Calculated properties

We ran DFT-r2SCAN on Ir8 Li3 Si8 Ta5 Ti3 (Pmm2, no. 25) and found that its incompressibility is 209 GPa.

We ran DFT-r2SCAN on Nb2O3 (P4/mmm) and found that its incompressibility is 198 GPa.

We ran r2SCAN+rVV10 on In1 O8 Pa3 (R-3m, no. 166) and found that its incompressibility is 108 GPa.

When Al7 Cu9 Te16 (P-4, no. 81) is calculated with DFT-r2SCAN, the incompressibility is 56 GPa.

We ran DFT-r2SCAN on ordered Sr2Ge0.5Si0.5 (P4/mmm, no. 123) and found that its incompressibility is 30 GPa.

When Cs1 Ga4 Sb2 Sc2 Si10 Zr14 (Cmmm, no. 65) is calculated with DFT-r2SCAN, the incompressibility is 100 GPa.

When Pd1 Sc1 Si1 (Pnma, no. 62) is calculated with DFT-r2SCAN, the incompressibility is 135 GPa.

We ran DFT-r2SCAN on Eu1 F4 K1 (Pnma, no. 62) and found that its incompressibility is 68 GPa.